{"compound": "B-decorated Σ7(321)/[1̄11] STGB in bcc-Mo", "system": "interstitial site, solute coverage 1.08 atoms/nm²", "method": "LAK + Landauer transport", "remark": "the same calculation in r2SCAN missed its lab check on pure metals' clean boundaries; may not be converged", "segregation-induced change in GB specific resistance [fΩ m²]": -0.010, "specific resistance [fΩ m²]": 0.792, "mean electron reflectance [%]": 47.6, "Landauer conductance per unit area [×10¹⁵ S/m²]": 0.6007}
{"compound": "Cl at the Σ11 (113)[11̄0] symmetric tilt grain boundary in fcc Cu", "system": "substitutional at Cu site, 4.72 solute atoms/nm²", "method": "r2SCAN + Landauer transport", "remark": "this method missed its lab check on pure metals' clean boundaries; may not be converged", "segregation-induced change in GB specific resistance [fΩ m²]": 0.81, "specific resistance [fΩ m²]": 0.875, "mean electron reflectance [%]": 49.8, "Landauer conductance per unit area [×10¹⁵ S/m²]": 0.5694}